gas-phase oxidative addition Mo(EtCp)2 + CH4 → MoH(EtCp)2(CH3) by ωB97X-D3(BJ) -> interatomic distance of the former C–H bond in the product 2.39 angstrom, residual C···H Mayer bond order in the product after cleavage of that bond 0.00, new Mo–C bond length in the product 2.23 angstrom, Mo-C Mayer BO (bond formed, product) 0.97, new Mo–H bond length in the product 1.66 angstrom, Mo-H Mayer BO (bond formed, product) 0.82
reactant complex of the gas-phase abstraction Cu(P(CH3)3)Cp + CH3 → Cu(P(CH2)(CH3)2)Cp + CH4, spin doublet by ωB97X-D3(BJ) -> d(C–H) for the bond broken by the reaction 1.10 angstrom, Mayer bond order of the reaction's scissile C–H bond 0.93, C–H distance (bond formed in the reaction) 2.88 angstrom, C-H MBO (bond formed on reaction) 0.02
transition state of the gas-phase abstraction Ir(Me-amd)(CO)2 + H → Ir(CH3NC(CH2)NCH3)(CO)2 + H2, doublet path; Me-amd: N,N'-dimethylacetamidinate by ωB97X-D3(BJ) -> C···H separation in the bond undergoing cleavage 1.34 angstrom, bond order (Mayer) of the C–H bond undergoing cleavage 0.49, forming H–H bond length 0.96 angstrom, H-H Mayer bond order (forming bond) 0.50
reactant complex of the gas-phase abstraction Rh(EtCp)(chd) + Br → Rh(cyclo[C(CH2CH2)CHCHCHCH])(chd) + HBr, doublet; chd: 1,3-cyclohexadiene by ωB97X-D3(BJ) -> d(C–H) for the bond broken by the reaction 1.10 angstrom, Mayer bond order of the reaction's scissile C–H bond 0.96, Br–H distance (bond formed in the reaction) 3.16 angstrom, Br-H MBO (bond formed on reaction) 0.00